First-principles data

When *CH3NHCCH2 → *CH2CNHCH2 + *H over Ru(0001) is calculated with harmonic transition-state theory on r2SCAN+rVV10//rev-vdW-DF2 (remark: the same calculation in rev-vdW-DF2 missed its lab check on barriers), the log10 of the forward rate constant in s⁻¹ (200 °C) is 6.9, the log10 of the forward rate constant in s⁻¹ (300 °C) is 7.9, the log10 of the forward rate constant in s⁻¹ (400 °C) is 8.6 and the log10 of the backward rate constant in s⁻¹ (300 °C, per site at unit coverages) is 5.0.